Computed values

crystal & symmetry & method & result & lab value \\
\hline
In1 S1 Y2 & #166 & r²SCAN+rVV10 & second-order elastic constant C11 126 GPa; second-order elastic constant C12 31.5 GPa; second-order elastic constant C13 62.6 GPa; second-order elastic constant C33 114 GPa; second-order elastic constant C44 60.8 GPa; second-order elastic constant C14 30.6 GPa & - \\
Be1 Ge1 Mg1 O4 & #82 & r²SCAN with spin–orbit coupling & spin splitting ΔE_VB 0.00 meV; CB spin splitting 0.00 meV & - \\
lithium oxide & #136 & r2SCAN meta-GGA & incompressibility K 69.5 GPa & Li2O (anti-fluorite, Fm-3m): bulk modulus = 90 GPa \\
AlB2-type BaGa2 & P6/mmm & r2SCAN meta-GGA & mean Bader charge on barium atoms 1.24 e; mean Bader charge on gallium atoms -0.62 e & - \\